DFT results

MnCu4Se4 (space group I-42m), (001) surface plane, 5.6 Å thick film by PBEsol+DMFT -> largest persistent d-electron local moment in the paramagnet 3.738 Bohr magnetons, maximum instantaneous local moment of a d shell 3.889 Bohr magnetons
NiIrO4, film, in (001) orientation,, roughly 10 angstroms thick, using the ordered phase's crystallographic axes, outermost oxygen atoms replaced by nitrogen by PBEsol+DMFT -> largest persistent d-electron local moment in the paramagnet 0.610 Bohr magnetons, maximum instantaneous local moment of a d shell 1.365 Bohr magnetons, quasiparticle mass renormalisation 1.525
Ni4Pd2Pt (space group R3m) by PBEsol+DMFT -> largest persistent d-electron local moment in the paramagnet 0.667 Bohr magnetons, maximum instantaneous local moment of a d shell 1.065 Bohr magnetons
Ru2CuZn9 (space group P4/mmm) by PBEsol+DMFT -> largest persistent d-electron local moment in the paramagnet 0.167 Bohr magnetons, maximum instantaneous local moment of a d shell 1.318 Bohr magnetons
AuPtFe2, film, in (110) orientation,, thickness t ≈ 8 Å by PBEsol+DMFT -> largest persistent d-electron local moment in the paramagnet 2.870 Bohr magnetons, maximum instantaneous local moment of a d shell 2.978 Bohr magnetons
ZnNi4, film, in (110) orientation,, ~12 Å thick ({210} of the parent cubic lattice), outermost Ni replaced by Pt by PBEsol+DMFT -> largest persistent d-electron local moment in the paramagnet 0.454 Bohr magnetons, maximum instantaneous local moment of a d shell 1.025 Bohr magnetons, quasiparticle mass renormalisation 2.087
CuPdPtFe (space group I-4m2), Pb atom occupying a Pd lattice site, 1 out of 8 by PBEsol+DMFT -> largest persistent d-electron local moment in the paramagnet 2.870 Bohr magnetons, maximum instantaneous local moment of a d shell 2.998 Bohr magnetons
Al2Rh4FeMg (space group P4/mmm), neutral antisite Mg on the Al sublattice (site 2 of 2), 32 atoms per supercell by PBEsol+DMFT -> largest persistent d-electron local moment in the paramagnet 2.952 Bohr magnetons, maximum instantaneous local moment of a d shell 3.095 Bohr magnetons
ferroelectric lithium metaniobate by PBEsol+DMFT -> largest persistent d-electron local moment in the paramagnet 0.051 Bohr magnetons, maximum instantaneous local moment of a d shell 1.359 Bohr magnetons
SnMnNa2Br6 (space group R3), neutral antisite Br on the Sn sublattice, 40 atoms per supercell by PBEsol+DMFT -> largest persistent d-electron local moment in the paramagnet 4.854 Bohr magnetons, maximum instantaneous local moment of a d shell 4.869 Bohr magnetons
PdTe2 (space group P-3m1), Ni substituting for Pd, 1 in 9 by PBEsol+DMFT -> largest persistent d-electron local moment in the paramagnet 0.091 Bohr magnetons, maximum instantaneous local moment of a d shell 1.019 Bohr magnetons
MnPt7Si2 (space group I4/mmm) by PBEsol+DMFT (remark: not the ground state) -> largest persistent d-electron local moment in the paramagnet 4.095 Bohr magnetons, maximum instantaneous local moment of a d shell 4.182 Bohr magnetons